{"compound": "acetylacetone (enol) adsorbed on bare monoclinic ZrO2(-111)", "system": "coverage 0.75 per nm², intact", "method": "r2SCAN+rVV10", "remark": "at best metastable, as a reacted form is lower in r2SCAN+rVV10", "net Bader charge on the adsorbate [e]": -0.11, "vacuum level shift on adsorption [eV]": -0.21}
{"compound": "the gas-phase dissociative ionization e⁻ + TaO2I → TaO2 + I⁺ + 2 e⁻", "method": "B2GP-PLYP-D3(BJ)//ωB97X-D3(BJ)", "remark": "not checked against measurements; includes a large, rough spin-orbit shift", "thermochemical threshold energy at 0 K [eV]": 13.56}
{"compound": "dissociation of adsorbed HCOOH into adsorbed COOH and H on Cl-precovered Mo(110) (5.3 Cl atoms per nm²)", "system": "in-plane cell area 1.12 nm²", "method": "RPBE//rev-vdW-DF2", "remark": "the barrier may be too high, as the path starts above the reactants' lowest state; the layer rearranges into a higher form than its reference, and a lower one may exist", "reverse activation barrier from the separately adsorbed products [eV]": 0.70, "energy of the transition state less that on the clean surface, both relative to the gas [eV]": 0.67}
{"compound": "OH- and NH-terminated β-Si3N4(0001) (6.0 OH/nm², 6.0 NH/nm²)", "system": "MoO2Cl2 adsorbed on a full inhibitor layer of bis(dimethylamino)dimethylsilane (bound by SiMe2(NMe2)2 + H* → SiC4H12N* + C2H7N; 2.0 per nm²), A = 1.50 nm² per cell", "method": "transition-state theory on HSE06-D3(BJ)//r2SCAN+rVV10", "remark": "not checked against measurements; the slab has a lower form; with estimated vibrations", "log10 of the rate constant of molecular desorption in s⁻¹ (250 °C)": 12.2}
{"compound": "α-cristobalite SiO2(101) with 4.9 NH2 per nm²", "system": "band of the rock of CH3 bonded to Si (the 2nd highest in wavenumber of 3 such; 2 modes per cell) at the reacting site after the step N-H* + SiMe3(NMe2) → N-SiMe3* + HNMe2, 1.6 nm² cell", "method": "PBEsol", "remark": "such values missed their lab check in r2SCAN+rVV10; one of several forms of this termination; the product may have lower forms", "harmonic wavenumber (intensity-weighted mean) [cm-1]": 750}
{"compound": "Cl substitutional at the Se site of freestanding single-layer 2H-WSe2", "method": "HSE06", "remark": "such sites, shapes and spins missed their lab check", "net spin moment (charge -1) [μB]": 0.0, "distance from the Cl atom to its nearest neighbour, W (charge -1) [Å]": 2.56, "Bader charge of the Cl atom (charge -1) [e]": -0.58}
{"compound": "free-standing (110) slab of tetragonal (P42/nmc) Hf0.5Zr0.5O2 with 6 cation layers", "system": "Miller indices referred to a 3.6 × 3.6 × 5.2 Å cell, alternating Hf and Zr planes, 1 O each replaced by 2 Cl per surface per 26 Å² cell", "method": "r2SCAN+rVV10", "remark": "not checked against measurements; the film left that phase as it relaxed, and what it became depends on the search", "mean bond length in cation layer 1 (counted from the surface, mean of both faces) [Å]": 2.203, "mean bond length in cation layer 2 (counted from the surface, mean of both faces) [Å]": 2.137, "mean bond length in cation layer 3 (counted from the surface, mean of both faces) [Å]": 2.137}
{"compound": "reactant complex of the gas-phase protolysis Ni(tmeda)Cl2 + HCOOH → Ni(tmeda)(HCOO)Cl + HCl", "system": "triplet; tmeda: tetramethylethylenediamine", "method": "ωB97M-V//ωB97X-D3(BJ)", "remark": "not checked against measurements", "enthalpy at 298 K relative to the separated reactants [kJ/mol]": -64.6}
{"compound": "WCl6 + HI → WCl5I + HCl (gas-phase protonolysis)", "method": "PW6B95-D3(BJ)//ωB97X-D3(BJ)", "remark": "the same calculation in ωB97M-V missed its lab check on transition metals' reaction enthalpies", "reaction enthalpy at 298 K [kJ/mol]": 4.8}
{"compound": "pristine Ru(0001)", "system": "band of the twist of CH2 bonded to C and three Ru (mixed with the wag of CH2 bonded to C and three Ru; one mode per cell) at the reacting site before the step Et* + H* → C2H6 (earlier: C2H6 dissociates at a bond to H), in-plane cell area of 1.0 nm²", "method": "r2SCAN+rVV10", "remark": "such values missed their lab check in r2SCAN+rVV10", "harmonic wavenumber [cm-1]": 1365, "harmonic wavenumber with D in place of H [cm-1]": 1015}
{"compound": "a-InGaZnO4 at a low density of 5.24 g/cm³", "system": "O atom (bonded to 3 In; 3.39 Å from the defect) at an O vacancy (charge 0; the missing O was bonded to 3 In and 1 Zn; nearest metals In at 1.5 Å, In at 2.0 Å, Zn at 2.8 Å, In at 2.8 Å and In at 3.3 Å)", "method": "r2SCAN", "remark": "not checked against measurements; a learned potential made the glass; with the core hole its sign may differ", "initial-state O 1s binding-energy shift (relative to its element's mean in the defect-free film) [eV]": -0.27, "initial-state O 1s binding-energy shift (relative to the same atom without the defect) [eV]": -0.21}
{"compound": "the gas-phase reaction La(NEtMe)3 + NH3 → La(NH2)(NEtMe)2 + HNEtMe", "method": "PBE0-D3(BJ)", "remark": "not checked against measurements; the saddle lies below the separated products; the reactants first form a complex; the barrier from the reactants' complex may be much higher", "activation enthalpy at 298 K (one step, from separated reactants) [kJ/mol]": -44.8, "activation entropy at 298 K and 1 bar (one step, from separated reactants) [J/(mol K)]": -147}
{"compound": "amorphous 3:1:1 indium-gallium-zinc oxide", "system": "O atom (neighbours In at 2.12 Å (which has 6 O), In at 2.13 Å (6 O), In at 2.14 Å (4 O); 2.59 Å from the defect) at interstitial H (charge -1; as H on metal; nearest metals In at 1.8 Å, Ga at 1.9 Å, In at 2.8 Å, In at 3.0 Å and In at 3.2 Å)", "method": "r2SCAN", "remark": "such values missed their lab check; a learned potential made the glass; usually not the lowest form at this charge", "quadrupole coupling C_Q of ¹⁷O [MHz]": 4.68, "field-gradient asymmetry η": 0.33}
{"compound": "amorphous-phase Ga2O3", "system": "O vacancy (charge +1; the missing O was bonded to 3 Ga; nearest metals Ga at 1.7 Å, Ga at 1.9 Å, Ga at 2.0 Å, Ga at 3.1 Å and Ga at 3.4 Å)", "method": "HSE06 on r2SCAN geometries", "remark": "not checked against measurements; a learned potential made the glass; this form is never the stable one in HSE06", "standard deviation of the whole ESR pattern from In, Ga and H hyperfine splittings [mT]": 82.5, "standard deviation of the whole ESR pattern from In, Ga and H hyperfine splittings (without the nucleus that adds most) [mT]": 12.3, "participation ratio of the spin (as a share of a cell of about 180 atoms)": 0.036}
{"compound": "gas-phase ligand-exchange reaction BCl3 + SiH2I2 → BCl2I + SiH2ClI", "method": "CCSD(T)//ωB97X-D3(BJ)", "remark": "not checked against measurements", "reaction enthalpy at 298 K [kJ/mol]": 12.1}
{"compound": "4H-SiC(0001) with single-bilayer steps and hydrogen passivation everywhere but the reaction site", "system": "reaction F* + H* → HF(g) (recombinative desorption) at an atom of a step's edge and the lower terrace's nearest (C-F and Si-H), A = 2.62 nm² per surface cell", "method": "r2SCAN+rVV10", "F-H distance at the transition state (a bond that the reaction forms) [Å]": 1.21, "Si-H distance at the transition state (a bond that the reaction breaks) [Å]": 1.72, "C-F distance at the transition state (a bond that the reaction breaks) [Å]": 2.16, "lower bound on the transition state's imaginary frequency [cm-1]": 1546}
{"compound": "c-Si", "system": "interstitial Rh (Rh_{i}), charge 0, spin 1/2, about C2v symmetry, nucleus: Si with 4 Si at 2.36 to 2.39 Å and 1 Rh at 2.73 Å, 2.73 Å from the atom with the most spin, mean of 4 alike", "method": "DD-PBE0 on HSE06 geometries", "remark": "sensitive to the k-mesh", "net spin on the atom (in its Voronoi cell) [electrons]": 0.022}
{"compound": "the reaction 3 RhF6(g) + 17/6 Si3H8(g) → Rh3Si4(s) + 9/2 SiF4(g) + 34/3 H2(g)", "method": "ωB97M-V with measured sublimation enthalpies and rev-vdW-DF2's formation energy of the solid", "remark": "this method missed its lab check", "reaction enthalpy at 298 K [eV]": -62.17}
{"compound": "gaseous Ir(C5Me5)(C2H4)", "system": "name: (ethylene)(pentamethylcyclopentadienyl)iridium", "method": "ωB97X-D3(BJ)", "shortest Ir-C distance (center to ligand) [Å]": 2.057, "longest Ir-C distance (center to ligand) [Å]": 2.231, "C2H4-Ir-C5Me5 angle [degrees]": 158}
{"compound": "SiH2Me2 adsorbed on hydroxylated α-Al2O3(0001), with 15.3 bridging OH per nm²", "system": "adsorbed as the whole molecule, 0.73 per square nanometre", "method": "RPBE-D3//r2SCAN+rVV10", "remark": "not checked against measurements", "adsorption energy (negative if bound) [eV]": -0.47}
{"compound": "tantalum on the Ru sublattice at the Σ3 (112)[1-10] symmetric tilt grain boundary in RuAl with the CsCl structure", "system": "1.15 at/nm² of solute", "method": "LAK + Landauer transport", "remark": "the same calculation in r2SCAN missed its lab check on pure metals' clean boundaries; may not be converged", "specific resistance added to the clean boundary's [fΩ m²]": 0.226, "specific resistance [fΩ m²]": 0.923, "mean electron reflection probability [%]": 55.7, "Landauer conductance per area [×10¹⁵ S/m²]": 0.6038}
{"compound": "wurtzite GaN with Gd on 8.33% of the cation sites", "system": "stress-free, one quasi-random Ga44Gd4N48 cell", "method": "PBEsol", "remark": "the same calculation in r2SCAN+rVV10 missed its lab check", "optical permittivity perpendicular to c": 6.15, "optical permittivity along c": 6.32}
{"compound": "hydrolysis of the Y–O bond in the Y2O3 cluster model Y(OH)F(H2O)-OY(OH)2(H2O) by H2O in aqueous solution", "system": "pure-water hydrolysis, 3 explicit water molecules added", "method": "LC-ωPBE-D3(BJ)/SMD//B3LYP-D4", "remark": "this method missed its lab check; the metal has fewer neighbors than in many solids, so may react far more easily than its film; the metal may hold too few waters; ωB97M-V's barriers on metals are below measured ones; forms with a further bridge, which can be much lower, were left out", "Gibbs energy barrier at 25 °C (largest rise from the reactants or any minimum reached first) [kJ/mol]": 42.1, "log10 of the Eyring rate per bond in s⁻¹ (25 °C, in pure water)": 5.4}
{"compound": "211 MAX phase Ta2AlC", "method": "RPBE", "remark": "not checked against measurements", "electron-phonon coupling constant λ": 0.317, "transport electron-phonon coupling constant λ_tr (along a)": 0.327, "transport electron-phonon coupling constant λ_tr (along c)": 0.312, "logarithmic average phonon energy ω_log [meV]": 20.9}
{"compound": "Mo(NH2)I2(ad) → Mo(NH)I2(ad) + H(ad) on β-Mo2N(001) (Mo/N-terminated)", "method": "rev-vdW-DF2", "remark": "this method missed its lab check; the program warned about an electronic state", "activation barrier from the adsorbed reactant [eV]": 1.40}
{"compound": "hydrogenated amorphous SiCN with 39 atomic percent hydrogen (simulated as Si36N22C28H54)", "system": "reaction Si-N + H2 → Si-H + H-N of one molecule with one Si-N bond, one representative bond, length 1.78 Å, reacting Si center with 3 N and 1 C neighbors, departing N with 3 Si at 120° and 125° relative to the bond", "method": "PBE0-D3(BJ) on r2SCAN+rVV10 geometries", "remark": "not checked against measurements; the glass is a bond-switching model", "energy of the molecule beside the bond before it reacts (relative to the free gas and the empty glass) [eV]": -0.10}
{"compound": "BeTe", "space_group": "F-43m", "system": "shifted antiphase boundary on (110), after sliding sideways from the ideal structure, repeated every 30 Å", "method": "TASK on r2SCAN geometries", "remark": "not checked against measurements", "theoretical band gap narrowing [eV]": 0.128, "valence band edge relative to the perfect crystal's [eV]": 0.082, "conduction band edge relative to the perfect crystal's [eV]": -0.046}
{"compound": "dissociative ionization of gaseous AlCl(PH3) by electron impact to give AlCl + PH3⁺ + 2 e⁻", "method": "r2SCAN-D4//ωB97X-D3(BJ)", "remark": "not checked against measurements", "thermochemical threshold energy at 0 K [eV]": 9.81}
{"compound": "MoSe2 (4 ML, layer sequence AbA BcB CbC BaB)", "system": "bottom-up stacking notation, uppercase anions", "method": "rev-vdW-DF2 with spin-orbit coupling", "remark": "not checked against measurements", "valence band maximum relative to the vacuum above (at Γ) [eV]": -5.279, "share of the valence band maximum on layer 1 from the bottom [%]": 6, "share of the valence band maximum on layer 2 from the bottom [%]": 32, "share of the valence band maximum on layer 3 from the bottom [%]": 45, "share of the valence band maximum on layer 4 from the bottom [%]": 16, "conduction band minimum relative to the vacuum above (at 0.56 of the way from Γ to K) [eV]": -4.357}
{"compound": "gas-phase reaction SeHF → Se + HF", "method": "transition-state theory on r2SCAN-D4//PBE0-D3(BJ)", "remark": "not checked against measurements; the products need a change of spin", "log10 of the high-pressure rate constant in s⁻¹ (200 °C)": -7.5, "log10 of the high-pressure rate constant in s⁻¹ (300 °C)": -3.8, "log10 of the high-pressure rate constant in s⁻¹ (400 °C)": -1.3}
{"compound": "Al(CH3)2F adsorbed on Al/Co-terminated CoAl(110)", "method": "rev-vdW-DF2", "remark": "some starts fell apart, so it may be short-lived", "zero-point energy change on adsorption [eV]": 0.01, "net Bader charge on the adsorbate [e]": -0.23, "work function change on adsorption (one adsorbate per 0.91 nm²) [eV]": 0.22, "highest harmonic wavenumber of the adsorbate [cm-1]": 2986}
{"compound": "monoclinic HfO2", "space_group": "P21/c", "system": "interstitial F, in its lowest form at each charge", "method": "r2SCAN", "remark": "not checked against measurements", "lowest principal value of the elastic dipole (positive if it expands the crystal) (charge -1, Fermi level at the valence band top) [eV]": 1.5, "middle principal value of the elastic dipole (positive if it expands the crystal) (charge -1, Fermi level at the valence band top) [eV]": 4.5, "highest principal value of the elastic dipole (positive if it expands the crystal) (charge -1, Fermi level at the valence band top) [eV]": 7.4}